Simulation summary

Task: estimate the rev-vdW-DF2 result for NiCp(NO) adsorbed on Si-terminated NiSi2(111) precovered with 15.6 Ni per nm² (1.15 nm² cell).
Answer: minimum Ni-Ni bond length between adsorbate and surface 2.33 angstrom, shortest interfacial Ni–Si bond, adsorbate Ni to surface Si 2.66 angstrom, shortest interfacial C–Ni bond, adsorbate C to surface Ni 2.09 angstrom, shortest interfacial H–Ni bond, adsorbate H to surface Ni 1.80 angstrom, shortest interfacial N–Ni bond, adsorbate N to surface Ni 1.82 angstrom and longest intra-adsorbate C-C bond length 1.46 angstrom